DFT results

Calculations on FePd3 (C2/m, #12) with hybrid DFT (HSE06) yield a DOS near EF (about ±0.4 eV) of 0.398 states/eV per atom, a spin polarization around the Fermi energy of -49.57 % and a max. atomic spin moment ms of 3.820 μB. Experiment gives FePd3 (Cu3Au type, Pm-3m) an ordered moment of 2.86 μB (for Fe).
With HISS, we obtain for NdP5 (P21/m, #11) a max. atomic spin moment ms of 2.996 μB.
Calculations on the (110) surface plane of FeGaMn (I4mm, #107) (film 7.3 angstroms in thickness) with DFT (r2SCAN) (remark: doubtful) yield a surface energy of 1.45 J/m².
With HISS, we obtain for the (100) surface plane of MgS3Zn2 (Cmc21, #36) (film 11.6 angstroms in thickness) an E_vac − E_CBM of 3.04 eV.
Calculations on the (100) surface plane of Ni2ScZr2 (P4/mbm, #127) (film 10.9 angstroms in thickness) with hybrid DFT (HSE06) (remark: doubtful: it includes the strain energy of another functional's geometry) yield a surface energy of 1.60 J/m².
Calculations on a mercury-on-silver substitution (HgAg) (10-fold site) in AgO2Sr (C2/m, #12) (1/6 substitution) with SCAN yield a calculated largest eigenvalue gap in the neighborhood of the Fermi level of 0.484 eV and a calculated electronic gap between occupied and empty levels of 0.000 eV.
Calculations on a neutral Pd vacancy (site 1 of 5) in HfPd14Ag (P4/mmm) (32-atom cell) with optB86b-vdW yield a DOS near EF (about ±0.4 eV) of 1.095 states/eV per atom.
Calculations on the (001) surface plane of scheelite-type caesium pertechnetate (film 13.9 angstroms in thickness) with HSE12s yield an E_vac − E_CBM of 3.40 eV.
With MGGAC, we obtain for a neutral vanadium-on-ruthenium antisite defect in RuTiV2 (F-43m, #216) (supercell of 32 atoms) a DOS near EF (about ±0.4 eV) of 1.205 states/eV per atom.
Calculations on AgBCd2Se4 (I-4, #82) with hybrid DFT (HSE06) yield a calculated electronic band gap of 1.19 eV.
With DFT (r2SCAN), we obtain for neutral lithium in an interstitial position (Li_{i}) in Al2InN4Sc (P3m1, #156) (supercell of 32 atoms) a displacement d_max of the most displaced host atom of 0.106 Å.
With hybrid DFT (HSE06), we obtain for Ag2BeS4Sn (I-4, #82) a cell length a of 5.742 Å, a cell parameter along the c axis of 10.34 Å, a volumetric mass density of 4.594 g/cm³, an avg. NN distance rNN of 2.269 Å and a minimum interatomic distance of 2.118 Å.
Calculations on a chlorine-on-oxygen substitution (ClO) in Fr2NiO2 (I4/mmm, #139) (1/10 substitution) with DFT (r2SCAN) yield a total magnetic moment per cell of 9 μB and a max. atomic spin moment ms of 1.306 μB.
With SCAN+rVV10, we obtain for a cobalt-on-zinc substitution (CoZn) in stannite Cu2GeTe4Zn (1/4 substitution) (remark: doubtful: the moment doesn't fit the electron count, so bands are partly filled on this k-mesh) a total magnetic moment per cell of 2.848 μB and a max. atomic spin moment ms of 2.217 μB.
Calculations on Sc2CF2 (P-3m1) with vdW-DF3-opt1 (remark: doubtful) yield a hole eff. mass (directional harmonic avg.) of 1.058 m_e.
Calculations on the (110) surface plane of PtRhScY (P4mm, #99) (film 7.0 angstroms in thickness) with hybrid DFT (HSE06) (remark: doubtful: it includes the strain energy of another functional's geometry) yield a surface energy of 1.26 J/m².
With DFT (PBEsol), we obtain for a neutral C interstitial in Pt3Cu8 (C2/m) (33-atom cell) a DOS near EF (about ±0.4 eV) of 0.377 states/eV per atom.
Calculations on HfN2TiZr4 (C2/m, #12) with hybrid DFT (HSE06) yield a calculated electronic band gap of 0.00 eV.
Calculations on Ga8Te3SeS4 (P1) with B1WC yield a calculated largest eigenvalue gap in the neighborhood of the Fermi level of 1.699 eV and a calculated electronic gap between occupied and empty levels of 1.699 eV.
With DFT (r2SCAN), we obtain for Mg substituting for Zn in Ti2Ir2Co2ZnIn (P-4m2) (1 in 4) a DOS near EF (about ±0.4 eV) of 0.399 states/eV per atom, a spin polarization around the Fermi energy of 32.18 %, a total magnetic moment per cell of 4.912 μB and a max. atomic spin moment ms of 1.263 μB.
With hybrid DFT (HSE06), we obtain for the (100) surface plane of BIn2P3 (I-4m2, #119) (film 7.5 angstroms in thickness) a calculated direct band gap of 1.024 eV.
With PBEsol+D3(BJ)+U, we obtain for a cadmium-on-tin substitution (CdSn) in ilmenite-type zinc tin trioxide (R-3, #148) (25% Cd-doped) a total magnetic moment per cell of 1.997 μB and a max. atomic spin moment ms of 0.271 μB.
With hybrid DFT (HSE06), we obtain for Ba2BrClN6 (Pm, #6) a strong-absorption onset (α = 10 μm⁻¹) of 5.835 eV, a reflectance at 589 nm of 9.205 %, a refractive index at 589 nm of 1.871, a k (589 nm) of 0.000, a refractive index at 193 nm of 2.776 and a k (193 nm) of 0.976.
With DFT (PBEsol), we obtain for a neutral vacant oxygen site (VO) in Hf6O (P-31m, #162) (supercell of 28 atoms) a DOS near EF (about ±0.4 eV) of 0.706 states/eV per atom.